* BaS2 (I4/mmm): PBE density 3.593 g/cm³, mean distance to the nearest neighbour 2.508 Å, lattice constant a 4.332 Å, lattice constant c 9.922 Å, mean distance from the S site to its first shell of neighbours 2.139 Å [measured: BaS2 (YbS2 type, C2/c): density = 3.84 g/cm³ (single crystal, X-ray density, X-ray diffraction)]
* TaAsO (#14): r2SCAN density 9.704 g/cm³, mean distance to the nearest neighbour 2.198 Å, lattice constant a 6.011 Å, lattice constant b 5.715 Å, lattice constant c 5.490 Å, β of the conventional cell 99.30 °
* W3TiSi5 (#8): r2SCAN density 9.602 g/cm³, mean distance to the nearest neighbour 2.540 Å, lattice constant a 8.769 Å, lattice constant b 3.280 Å, lattice constant c 9.269 Å, β of the conventional cell 106.3 °
* Ba2MnNiO6 (#123): PBE density 6.464 g/cm³, mean distance to the nearest neighbour 2.102 Å, lattice constant a 3.918 Å, lattice constant c 8.103 Å, mean distance from the Ni site to its 6 nearest neighbours 2.025 Å
* LiZnSb (P4/nmm): r2SCAN density 5.151 g/cm³, mean distance to the nearest neighbour 2.783 Å, lattice constant a 4.280 Å, lattice constant c 6.830 Å, mean distance from the Li site to its 9 nearest neighbours 3.064 Å [measured: LiZnSb (GaGeLi type, P63mc): density = 5.222 g/cm³]
* Ba2FeSnO6 (Pmmm): PBEsol density 6.881 g/cm³, mean distance to the nearest neighbour 2.116 Å, lattice constant a 4.045 Å, lattice constant b 7.979 Å, lattice constant c 8.152 Å, shortest distance from Sn to another atom 2.023 Å
* Pb4SnS5 (#139): PBEsol density 7.294 g/cm³, mean distance to the nearest neighbour 2.906 Å, lattice constant a 4.147 Å, lattice constant c 29.33 Å, mean distance from the S site to its 6 nearest neighbours 2.933 Å
* WAlN2 (P3m1): PBE density 10.16 g/cm³, mean distance to the nearest neighbour 2.069 Å, lattice constant a 5.787 Å, lattice constant c 5.385 Å, mean distance from the Al site to its 6 nearest neighbours 2.111 Å
* Mg3O2Te (#164): PBE density 4.372 g/cm³, mean distance to the nearest neighbour 2.356 Å, lattice constant a 3.344 Å, lattice constant c 9.118 Å, mean distance from the Te site to its 6 nearest neighbours 2.943 Å
* Sr2CuSbO6 (#225), uniaxial strain ε = -1% along [001]: PBEsol density 6.215 g/cm³, mean distance to the nearest neighbour 2.119 Å, shortest distance from Cu to its first shell of neighbours 1.921 Å, longest distance from Cu to its first shell of neighbours 1.974 Å, mean transverse strain 0.376 %
* Li8CoS6 (#185): PBE density 1.908 g/cm³, mean distance to the nearest neighbour 2.354 Å, lattice constant a 6.794 Å, lattice constant c 13.36 Å, mean distance from the S site to its first shell of neighbours 2.432 Å
* B3PAsSb (Imm2): LDA density 5.170 g/cm³, mean distance to the nearest neighbour 2.050 Å, lattice constant a 3.392 Å, lattice constant b 3.396 Å, lattice constant c 14.50 Å, mean distance from the B site to its 4 nearest neighbours 2.086 Å